Calculated properties

WAg3 (space group Pmmm) was studied in SG4, where its density of states within about 0.2 eV of the Fermi level equals 0.583 states/eV per atom and its mean Fermi velocity equals 4.156 10⁵ m/s.
InAu2Sb (space group Pm) (uniaxial [010] strain of -1.5%) was studied in r2SCAN+SOC, where its density of states within about 0.2 eV of the Fermi level equals 0.384 states/eV per atom, its mean Fermi velocity equals 9.080 10⁵ m/s, its energy relative to the unstrained cell equals 0.707 meV/atom and its uniaxial stress, positive in tension equals -0.648 GPa.
TiVMoRu (space group F-43m) (cell parameters taken from TiVMoCo) was studied in SCAN, where its density of states within about 0.2 eV of the Fermi level equals 0.716 states/eV per atom and its mean Fermi velocity equals 4.435 10⁵ m/s.
Within BEEF-vdW, Ba2ZrFeO6 (space group Fm-3m) is found to have a density of states within about 0.2 eV of the Fermi level of 0.224 states/eV per atom, a spin polarisation near the Fermi level of 57.01 % and a largest spin moment on one atom of 3.308 μB.
Within DFT (PBEsol), Mo2AlRh (space group Pmm2) is found to have a density of states within about 0.2 eV of the Fermi level of 0.633 states/eV per atom, a mean Fermi velocity of 3.567 10⁵ m/s, a Drude plasma energy (mean over directions) of 4.628 eV and a resistivity times mean free path, ρλ (mean over directions) of 10.92 10⁻¹⁶ Ω m².
PtIrNi2Si2 (space group P3m1) was studied in SCAN, where its density of states within about 0.2 eV of the Fermi level equals 0.328 states/eV per atom.
Ti2NbAu (space group P4/mmm) was studied in TM, where its density of states within about 0.2 eV of the Fermi level equals 1.090 states/eV per atom and its mean Fermi velocity equals 3.284 10⁵ m/s.
SrCr2C2 (space group I4/mmm) (ε_biax = +0.5% in the (001) plane) was studied in r2SCAN+rVV10, where its density of states within about 0.2 eV of the Fermi level equals 0.467 states/eV per atom, its spin polarisation near the Fermi level equals 24.42 % and its largest spin moment on one atom equals 1.819 μB.
SrAuCuSi2 (space group I-4m2) (under uniaxial strain of +1.6% in the [001] direction, other dimensions fixed) was studied in hybrid DFT (HSE06), where its density of states within about 0.2 eV of the Fermi level equals 0.262 states/eV per atom, its energy relative to the unstrained cell equals 2.691 meV/atom and its uniaxial stress, positive in tension equals 2.563 GPa.
BaMgZnAl (space group F-43m) (under an applied pressure of 1.5 GPa) was studied in hybrid DFT (HSE06), where its density of states within about 0.2 eV of the Fermi level equals 0.424 states/eV per atom and its mean Fermi velocity equals 7.661 10⁵ m/s.
CaAg4Sb2 (space group R-3m) was studied in OFR2, where its density of states within about 0.2 eV of the Fermi level equals 0.157 states/eV per atom.
CaPd3B (space group P4mm) (+3% shear deformation between [001] and [110]) was studied in DFT (r2SCAN), where its density of states within about 0.2 eV of the Fermi level equals 0.342 states/eV per atom, its energy relative to the unstrained cell equals 0.572 meV/atom and its shear stress equals 0.382 GPa.